zincite (zinc(II) oxide), substitutional Mg on the Zn site paired with a Zn vacancy, charge -1, spin 1/2, about Cs symmetry, nucleus: Zn with 4 O at 1.96 to 1.99 Å, 3.56 Å from the atom with the most spin, mean of 2 alike | HSE06 (remark: the isotropic part lacks core polarization) | principal ⁶⁷Zn hyperfine value (smallest in size): -0.81 MHz | principal ⁶⁷Zn hyperfine value (middle in size): -1.02 MHz | principal ⁶⁷Zn hyperfine value (largest in size): -1.08 MHz
IGZO (P2/m), substitutional P on the O site, Ga and Zn ordered in rows, charge +2, spin 1/2, on the O site with 2 Ga and 2 Zn at a mean 2.03 Å, about C1 symmetry, nucleus: Zn with 3 O at 1.83 to 1.99 Å and 1 P at 2.30 Å, 2.3 Å from the atom with the most spin | HSE06 (remark: this charge is never the stable one; the isotropic part lacks core polarization) | principal ⁶⁷Zn hyperfine value (smallest in size): 9.69 MHz | principal ⁶⁷Zn hyperfine value (middle in size): 11.4 MHz | principal ⁶⁷Zn hyperfine value (largest in size): 47.2 MHz